Mo(110) surface with a 1/2 ML (2×1) oxygen overlayer in threefold sites, Cl atom (bonded to W, and to 2 Mo of the surface) of intact adsorbed WCl5, coverage 0.89 per nm²
functional: PBEsol ΔSCF on r²SCAN+rVV10 geometries
remark: not checked against measurements; partly dissociated, with a bond stretched by over 18%; at best metastable, as a reacted form is lower
core-level Cl 2p3/2 binding-energy shift (relative to Cl bonded to H in gaseous HCl, after adding the adsorbate-free surface's work function): -3.42 eV

germanium, Al-Al pair (AlGe–AlGe), net spin 1 μB at charge -1 and 0 μB at charge -2
functional: HISS
remark: the pair isn't bound at some charges; from an extrapolated curve; such barriers missed their lab check, and real ones can be far lower
classical capture barrier from the configuration-coordinate curves (hole capture at charge -2): 0.21 eV

zinc-blende boron nitride, Br on the N site (BrN)
functional: r²SCAN with HSE06 band edges
remark: a charge may not be stable
lowest stable charge: -1 e

pristine C54 TiSi₂(001), surface Si atom (bonded to 4 Ti and 2 Si, and to S of the adsorbate; level with the adsorbate-free surface's top heavy atom) beside intact adsorbed COS, coverage 0.64 per nm²
functional: r²SCAN+rVV10
remark: the thin slab distorts; the surface is metastable, as it has a lower form; partly dissociated, with a bond stretched by over 18%
shortest bond length Si-Ti: 2.53 Å
longest bond length Si-Ti: 2.94 Å
shortest bond length Si-Si: 2.56 Å
longest bond length Si-Si: 2.58 Å
bond length Si-S (to the adsorbate): 2.24 Å

Mo–N bond scission by H₃PO₄(aq) in the MoO₂(OH)-NHMoO₂OH cluster model of an oxidized Mo nitride surface, 3 further explicit waters, etchant at 1 mol/L, a path on which the metal first binds the new group
functional: LC-ωPBE-D3(BJ)/SMD//B3LYP-D4
remark: this method missed its lab check; rough, as its top isn't a saddle; the metal has fewer neighbors than in many solids, so may react far more easily than its film; the metal may hold too few waters; ωB97M-V's barriers on metals are below measured ones; forms with a further bridge, which can be much lower, were left out
Gibbs energy barrier at 25 °C (largest rise from the reactants or any minimum reached first): 23.1 kJ/mol
log10 of the Eyring rate per bond in s⁻¹ (25 °C, 1 mol/L of etchant): 8.8

near-interface hydrogen interstitial in a-Al₂O₃/ML-WSe₂, 4.8 Å into the amorphous Al2O3 from interface 1, bonded to 1 O at charge +1, bonded to 2 Al at charge -1
functional: HSE06+D3(BJ)
remark: one site in one model; includes a wider rearrangement of the stack; its depth differs with its charge; this method missed its lab check; includes rebonding
mass-weighted displacement ΔQ between the charge states (+1/-1): 10.7 amu^½ Å

hafnium zirconate (space group Pc), W-Al pair (WHf–AlHf), polar orthorhombic phase, Hf and Zr in alternate (001) planes, charge -1, spin 1, about C1 symmetry, nucleus: Hf with 7 O at 2.05 to 2.26 Å, 3.54 Å from the atom with the most spin
functional: PBEsol on HSE06 geometries
net spin on the atom (in its Voronoi cell): 0.005 electrons

ferroelectric lithium metatantalate (space group R3c), Au on the Ta site (AuTa), in the growth that favours it most, with chemical potentials relative to the elements of 0 eV for Au and -8.51 eV for Ta
functional: r²SCAN with HSE06 band edges
remark: not checked against measurements
formation energy with Fermi level at valence band top (charge -3): 12.93 eV
formation energy with Fermi level at valence band top (charge -4): 16.54 eV
formation energy with Fermi level in mid gap: 3.79 eV

reaction Rh(acac)(cod)(g) + 67/6 O3(g) → Rh(s) + 13 CO2(g) + 19/2 H2O(g), acac: acetylacetonate, cod: 1,5-cyclooctadiene
functional: r²SCAN+rVV10//rev-vdW-DF2
remark: this method missed its lab check, putting depositions too far uphill
electronic reaction energy: -88.31 eV
reaction free energy with each gas at 1 bar (200 °C): -95.07 eV
reaction free energy with each gas at 1 bar (300 °C): -96.55 eV
reaction free energy with each gas at 1 bar (400 °C): -98.01 eV

alpha-quartz SiO2 (space group P3221), Tc on Si's site, charge -1, spin 2, about C2 symmetry, nucleus: O with 1 Si at 1.58 Å and 1 Tc at 1.96 Å, 1.96 Å from the atom with the most spin, mean of 2 alike
functional: hybrid DFT (HSE06)
net p spin on the atom (in its PAW sphere): 0.078 electrons

hexagonal lanthanum sesquioxide (space group P3̄m1), N-Al pair (NO–AlLa), charge 0, spin 1/2, on the O site with 6 La at a mean 2.73 Å, about Cs symmetry, nucleus: La with 6 O at 2.38 to 2.75 Å and 1 N at 2.70 Å, 2.7 Å from the atom with the most spin, mean of 2 alike
functional: DD-PBE0 on HSE06 geometries
remark: this charge is never the stable one; the isotropic part lacks core polarization
isotropic ¹³⁹La hyperfine coupling a: -17.3 MHz
axial ¹³⁹La hyperfine coupling b (A∥ = a + 2b): 2.94 MHz

rearranged form of fluorinated α-Al2O3(1-102), with terminal F and bridging F, after adsorbing 4.9 HF per nm², removal of one surface atom as H2O(g), 1.22 nm² cell
functional: rev-vdW-DF2//r²SCAN+rVV10
remark: not checked against measurements; a rebuilt layer, which a real surface needn't reach; an upper bound
removal energy (at the easiest site found, with any ligands taken from the surface): 1.94 eV

4H-carborundum, defect pair of vanadium on the Si site and a C-on-Si antisite, 4H polytype, charge -1, spin 1, on the quasi-cubic site of Si and the quasi-cubic site of Si, about C1 symmetry, nucleus: Si with 4 C at 1.83 to 1.90 Å, 3.11 Å from the atom with the most spin
functional: DD-PBE0 on HSE06 geometries
net spin on the atom (in its Voronoi cell): 0.011 electrons

RuAl (space group Pm-3m), V on Al's site
functional: DFT (r2SCAN)
remark: not checked against measurements
solution energy (against bulk V and bulk Al): -0.15 eV

amorphous Ga-Zn-O with Ga:Zn = 1:2, Ga atom (neighbours O at 1.80, 1.83, 1.84 and 1.88 Å; nearest metal Ga at 3.05 Å), defect-free, quenched sample 3
functional: LAK ΔSCF on r²SCAN geometries
remark: not checked against measurements; a learned potential made the glass
core-level Ga 2p binding-energy shift (relative to its element's mean in the defect-free film): 0.31 eV

hydroxylated HfO₂ (monoclinic) (1̄11), 2.3 terminal + 2.3 bridging OH/nm^2, reaction Co(CO)3(NO) → Co(CO)2(NO)* + CO (neutral ligand's displacement), 1.31 nm² cell
functional: HSE06-D3(BJ)//r²SCAN+rVV10
remark: not checked against measurements; a higher saddle may lie on the way; a more strongly bound state lies off this path; its electronic state is in doubt
activation barrier (from the adsorbed state): 0.78 eV
overall barrier (largest rise from any state to a later one, desorption included): 0.84 eV

perovskite BaZrO3 with 1 Ga for Zr and 1 interstitial H in 8 formula units, lowest arrangement found, stress-free, space group Pm
functional: r²SCAN+rVV10
remark: not checked against measurements; its symmetry isn't settled
share of O in the valence band edge: 0.99
share of Zr in the conduction band edge: 0.89
share of Ba in the conduction band edge: 0.06
share of O in the conduction band edge: 0.05

cubic IrAl (space group Pm3̄m), vacancy-mediated Sb diffusion, on Ir's site, paired with a vacancy of Ir
functional: optB86b-vdW on r²SCAN geometries
remark: not checked against measurements; an upper bound; activation energies built on it missed their lab check
migration barrier (in all three dimensions): 3.80 eV
top of the highest hop in which the guest moves (above the lowest guest-vacancy pair): 1.18 eV

surface reaction AlH(CH₃)₂Cl* → AlH(CH₃)₂* + Cl* over θ-CuAl₂(101) (Al/Cu termination)
functional: optB88-vdW//rev-vdW-DF2
remark: the same calculation in rev-vdW-DF2 missed its lab check; a bond is so stretched that an adsorbate may be little more than its pieces
activation barrier from the adsorbed reactant: 0.27 eV

monoclinic ZrO₂, space group P21/c, with Y on 6.25% and Mo on 3.12% of cation sites, stress-free, one quasi-random Zr29Y2MoO64 cell
functional: r²SCAN+rVV10
effective coordination number of Y: 6.7
mean bond length of Y: 2.254 Å
effective coordination number of Zr: 6.7
mean bond length of Zr: 2.142 Å
effective coordination number of Mo: 5.7
mean bond length of Mo: 1.948 Å

AlN(101̄0) passivated with one NH₂ group on every outermost Al and one H atom on every outermost N, band of the scissor of NH2 bonded to Al (the lower in wavenumber of 2 such; 2 modes per cell) at the reacting site after the step N-H* + N-Hf(NH2)3* → (N)2Hf(NH2)2* + NH3 (earlier: HfCl4 binds at N-H and loses Cl as HCl, then NH3 replaces the grafted group's Cl with NH2, releasing HCl (three times)), 0.9 nm² cell
functional: DFT (PBEsol)
remark: not checked against measurements; the product may have lower forms; rough, from few k-points
infrared intensity (per cell, summed over both in-plane directions): 7.6 km/mol

initially bare NiSi(010) surface (Pnma, shortest axis b) at an adsorbed O coverage of 28.3 nm⁻², reaction 1/2 O2(g) → O(surface), 1.13 nm² cell
functional: RPBE//r²SCAN+rVV10
remark: not checked against measurements; a rebuilt layer, which a real surface needn't reach; r2SCAN+rVV10's magnetism here may be an artefact; the starting surface has a lower form
mean reaction energy (from zero up to this coverage): -3.37 eV
mean reaction energy (from 21.3 per nm² up to this coverage): -3.26 eV

MgO (space group Fm-3m), interstitial Fe, in the lowest form on its migration path
functional: hybrid DFT (HSE06)
remark: a rival form or path lies close; not checked against measurements
relaxation volume (charge 0): 27.6 Å³

gallium mononitride, Mn-Ca pair (MnGa–CaGa), charge -1, spin 2, about Cs symmetry, nucleus: Ga with 4 N at 1.90 to 1.96 Å, 3.29 Å from the atom with the most spin, mean of 2 alike
functional: r²SCAN on HSE06 geometries
quadrupole coupling eQVzz/h of ⁶⁹Ga: -10.7 MHz
net spin on the atom (in its Voronoi cell): 0.008 electrons

amorphous In-Zn oxide (In:Zn = 1:2), Zn atom (bonded to 3 O at 1.85 to 1.91 Å), defect-free, quenched sample 7
functional: DFT (r2SCAN)
remark: such values missed their lab check; a learned potential made the glass
quadrupole coupling C_Q of ⁶⁷Zn: 55.2 MHz
field-gradient asymmetry η: 0.33

the reaction Ru(C6H6)(chd)* → Ru(chd)* + C6H6* on Ru(10-11), chd: 1,3-cyclohexadiene
functional: harmonic transition-state theory on r²SCAN+rVV10//rev-vdW-DF2
remark: the same calculation in rev-vdW-DF2 missed its lab check on barriers; an adsorbate's ring lies on the surface, and has nearly left its metal; the path may rise further; only an estimate, as no saddle converged; further bonds break past the saddle
log10 of the backward rate constant in s⁻¹ (300 °C, per site at unit coverages): -22.7

Si₂Cl₆* → SiCl₂SiCl₃* + Cl* on Si-terminated IrSi(011) (b < a < c) with 10.2 P nm⁻² preadsorbed, 1.57 nm² cell
functional: harmonic transition-state theory on optB88-vdW//rev-vdW-DF2
remark: the same calculation in rev-vdW-DF2 missed its lab check on clean surfaces' barriers; the saddle has no imaginary mode on a rigid slab; DFT didn't follow the whole path
log10 of the forward rate constant in s⁻¹ (200 °C): 5.5
log10 of the forward rate constant in s⁻¹ (300 °C): 6.7
log10 of the forward rate constant in s⁻¹ (400 °C): 7.6
log10 of the reaction probability per collision from the gas (300 °C): -4.4

orthorhombic lead(II) zirconate (space group Pbam), Nb on the Pb site (NbPb), on the 4h site with 8 O neighbours at a mean 2.73 Å, in the growth that favours it most, with chemical potentials relative to the elements of -4.46 eV for Nb and 0 eV for Pb
functional: r²SCAN with HSE06 band edges
remark: an unsure finite-size correction; not checked against measurements
formation energy with Fermi level at valence band top (charge -5): 22.87 eV

interstitial hydrogen in amorphous indium silicon oxide (In:Si = 14:1), 152-atom sample no. 6, Fermi level at the conduction band minimum, against ½H2
functional: DD-PBE0
remark: a learned potential made the glass; not checked against measurements; includes a lasting rearrangement of the glass
formation energy at the most stable site (charge -1, as a hydroxyl beside two trapped electrons): 0.15 eV

splitting of Ni(CO)₃* into Ni(CO)₂* and CO* on the Ni₂Al₃(101̄1) surface with aluminum as the outermost layer
functional: harmonic transition-state theory on rev-vdW-DF2
remark: this method missed its lab check on barriers; a bond is so stretched that an adsorbate may be little more than its pieces
log10 of the forward rate constant in s⁻¹ (200 °C): 10.2
log10 of the forward rate constant in s⁻¹ (300 °C): 10.6
log10 of the forward rate constant in s⁻¹ (400 °C): 11.0

O vacancy with added SH near the interface of amorphous HfO₂ on amorphous In₂O₃, 0.6 Å into the amorphous In2O3 from interface 1
functional: DFT (r2SCAN)
remark: one site in one model; the glass itself may hold the carrier; the passivant doesn't stay bonded at the defect; includes a wider rearrangement of the stack; its depth differs with its charge; the same calculation in HSE06 missed its lab check
transition level above valence band of amorphous In2O3 (+5/+3): 0.50 eV

HfO₂:Ti (Pca2₁, Ti on 6.25% of cation sites), (111) film at -2% biaxial strain, one quasi-random Hf30Ti2O64 cell, uniform polarization reversal with oxygen crossing the cation planes, through Pbcm
functional: DFT (PBEsol)
remark: not checked against measurements
switching barrier: 134.4 meV per formula unit
energy of the reversed state relative to the start, with the dopants left in place: -3.1 meV per formula unit
spontaneous polarization (half the charge switched along c): 66.2 μC/cm²